Task: estimate the ωB97M-V//ωB97X-D3(BJ) result for gaseous CuCl(NMe3) (name: chloro(trimethylamine)copper).
Answer: Cu 3d character of the orbital vacated on vertical ionization 64 %, Cu 4s character of the orbital vacated on vertical ionization 19 %, Cl 3p character of the orbital vacated on vertical ionization 8 %, N 2p character of the orbital vacated on vertical ionization 5 % and root-mean-square radius of the orbital emptied on vertical ionisation 1.3 Å